Simulation summary

When C substituting for N in Y2PtN2 (I4/mmm) (1 in 10) is calculated with MACE-MPA-0 (machine-learned potential), the substitutional energy is 2.3 eV.
When Ni10Al2Se3S (Amm2) is calculated with r2SCAN+rVV10, the ΔHf is -0.5 eV atom⁻¹.
We ran rev-vdW-DF2 on Sr2Ni3 (Cmce) and found that its D(E) averaged from about 0.4 eV below to about 0.4 eV above EF is 0.854 states/eV per atom.
When Zr4SnC2Sb (P-6m2) is calculated with GGA-PBEsol, the D(E) averaged from about 0.2 eV below to about 0.2 eV above EF is 0.483 states/eV per atom, the Hill shear modulus is 71.80 GPa, the Hill Young's modulus EH is 184.2 GPa, the c11 is 205.1 GPa, the c12 is 99.89 GPa and the c13 is 105.0 GPa.
When the point defect Vac_N⁰ (next to 4 In and 2 Sc) in ordered Sc0.4In0.4Ga0.2N (Immm) (30-atom simulation cell) is calculated with HSE06 hybrid DFT, the theoretical widest band gap in the vicinity of the Fermi level is 1.547 eV and the theoretical HOMO-LUMO gap is 0.000 eV.
When the point defect Se_Mg⁰ in MgSe2 (R-3m) (24-atom host supercell, Se-rich regime) is calculated with HSE06 hybrid DFT (remark: doubtful: it includes the strain energy of another functional's geometry), the formation enthalpy is 2.5 eV.
When RbCuF3 (rubidium copper trifluoride) (I4/mcm) is calculated with GGA-PBEsol, the average volume per atom is 14 A^3/atom.
When the (100) surface of MgPt4Pd4 (I4/mmm) (8.3 Å film) is calculated with r2SCAN meta-GGA, the γ_surf is 2.0 J m⁻².
When Au3Ag2 (P4/m) is calculated with HSE06 hybrid DFT (remark: doubtful: it includes the strain energy of another functional's geometry), the ΔHf is -0.1 eV atom⁻¹.
When Ca substituting for K in KNa4I5 (Immm) (1 in 5) is calculated with PET-OMAD-S (machine-learned potential), the substitutional energy is -1.0 eV.
We ran SevenNet-l3i5 (machine-learned potential) on the (1 0 0) V4Al3 surface (I4/mmm) (slab thickness = 7.8 Å) and found that its γ_surf is 2.1 J m⁻².
We ran MS1 on ZrSnPtSe4S2 (Cm) and found that its hole effective mass (harmonic mean over directions) is 0.618 m₀.
When Ti substituting for Sb in tetradymite-type Sb2SeTe2 (R-3m) (1 in 14) is calculated with vdW-DF-C09 (remark: doubtful: the moment doesn't fit the electron count, so bands are partly filled on this k-mesh), the total spin magnetic moment of the cell is 0.750 μB and the largest local spin magnetic moment μ_spin is 0.694 μB.
We ran SOGGA on the (100) surface of Ta6WMo (I4/mmm) (11.4 Å film) and found that its electron work function is 4.8 eV.
We ran HSE06 hybrid DFT on the point defect Au_Al (next to 10 Al and 2 Mo) in MoAl5 (C2/c) (1-in-30 replacement) (remark: doubtful: it includes the strain energy of another functional's geometry) and found that its substitutional energy is -0.4 eV.
We ran GGA-PBEsol on the (1 0 1) Ti2Rh4Ni2B surface (I4/mmm) (slab thickness = 13.2 Å) and found that its γ_surf is 2.5 J m⁻².